DFT results

HfO2 (Pca21), Ta on Hf's site next to Y on Hf's site by PBE0 (remark: some electrons of Ta_Hf–Y_Hf(-3) may be the host's own) → binding energy (positive if they attract) (Ta_Hf(-2) + Y_Hf(-1) → Ta_Hf–Y_Hf(-3)) -0.02 eV
baddeleyite (zirconia), Sc_Zr-N_O by HSE06 (remark: the host may rearrange around N_O–Sc_Zr(+3)) → binding energy (positive if they attract) (N_O(+4) + Sc_Zr(-1) → N_O–Sc_Zr(+3)) 1.11 eV
α-quartz silica (P3_221, #154), S_O-Hf_Si by HSE06 (remark: the host may rearrange around Hf_Si–S_O(+2); S_O(+2) may not be converged; the host may rearrange around S_O(+2)) → binding energy (positive if they attract) (Hf_Si(0) + S_O(+2) → Hf_Si–S_O(+2)) 1.72 eV
ordered Hf0.5Zr0.5O2 (Pc, #7), Va_Zr-W_Hf, ordered alloy by r²SCAN (remark: some electrons of W_Hf–v_Zr(-8) may be the host's own; W_Hf–v_Zr(-8) may not be converged; the host may rearrange around W_Hf–v_Zr(-8); some electrons of W_Hf(-4) may be the host's own; v_Zr can rearrange into a lower defect; a level of W_Hf–v_Zr may be missing) → binding energy (positive if they attract) (W_Hf(-4) + v_Zr(-4) → W_Hf–v_Zr(-8)) -1.33 eV
wurtzite GaN (P63mc), Zn on Ga's site next to interstitial Ga by HSE06 (remark: Zn_Ga–Ga_i(+2) has rearranged away from the named sites) → binding energy (positive if they attract) (Zn_Ga(-1) + Ga_i(+3) → Zn_Ga–Ga_i(+2)) 3.47 eV
sapphire (alumina), Va_Al-Mg_Al by HSE06 (remark: Mg_Al–v_Al(+1) can rearrange into a lower defect; the host may rearrange around Mg_Al–v_Al(+1); Mg_Al–v_Al can rearrange into a lower defect; v_Al(+2) can rearrange into a lower defect; the host may rearrange around v_Al(+2); v_Al can rearrange into a lower defect) → binding energy (positive if they attract) (Mg_Al(-1) + v_Al(+2) → Mg_Al–v_Al(+1)) 1.02 eV
β-Ga2O3 (C2/m), Mg on Ga's site next to Zn on Ga's site by PBE0 → binding energy (positive if they attract) (Mg_Ga(0) + Zn_Ga(0) → Mg_Ga–Zn_Ga(0)) 0.38 eV, binding energy (positive if they attract) (Mg_Ga(-1) + Zn_Ga(0) → Mg_Ga–Zn_Ga(-1)) 0.19 eV, binding energy (positive if they attract) (Mg_Ga(-1) + Zn_Ga(-1) → Mg_Ga–Zn_Ga(-2)) -0.43 eV